Calculated properties

DFT (PBEsol) gives barium scandium copper germanide (BaScCu2Ge2) [P-3m1, No. 164] a bulk modulus of 74 GPa.

PET-MAD-S 1.6 (machine-learned potential) predicts that ordered MgSe0.5Te0.5 [P4/mmm, No. 123] has a bulk modulus of 54 GPa.

DFT (PBEsol) predicts that scandium indium aluminum nitride (Sc3In2AlN6) [P-3m1, No. 164] has a bulk modulus of 207 GPa.

DFT (PBEsol) predicts that Au2CdPbS2Se2 [Fmm2, No. 42] has a bulk modulus of 60 GPa.